α-quartz SiO2, Ir_Si, total magnetic moment 2 μB for q = -1 and 1 μB for q = -2 by HISS (remark: this method missed its lab check) => (-1/-2) charge transition level above the VBM 7.19 eV, (-1/-2) charge transition level below the CBM 1.78 eV
bare (110) face of tungsten, reaction SiMe2(nOct)(NMe2) → C12H28NSi* + H* (by C-H scission; SiMe2(nOct)(NMe2) = (dimethylamino)dimethyl(octyl)silane), surface cell area 1.48 nm² by rev-vdW-DF2//r2SCAN+rVV10 (remark: not checked against measurements) => energy change from isolated reactants to adsorbed products, surface annealed -2.63 eV